[LDA] Mo2S3Te, sheet: conduction-band effective mass = 0.49 m_0
[PBEsol] InN₃Sc₂ [Immm], neutral Sc_In, supercell size: 30 atoms: mean outward displacement of first-shell atoms from the defect site = -0.059 angstrom, displacement d_max of the most displaced host atom = 0.082 angstrom
[PBEsol] GaMnNi₂(100) [I4/mmm], 3.7 Å thin film: magnetic moment per atom = 1.12 μB per atom
[r2SCAN] HfIN [R3̄m], 2D sheet, 1 ML: conduction-band effective mass = 0.66 m_0